Simulation summary

Crystal & Symmetry & System & Method & Remark & Result \\
\hline
chalcopyrite AgInSe2 & #122 & As incorporated on the Se sublattice, on 1 of 20 sublattice sites & r²SCAN & doubtful: the moment doesn't fit the electron count, so bands are partly filled on this k-mesh & calculated gap between filled and empty levels 0.000 eV \\
L12 Ni3Sn & - & Re incorporated on the Sn sublattice, on 1 of 8 sublattice sites & r²SCAN & - & density of states within about 0.4 eV of the Fermi level 0.653 states/eV per atom \\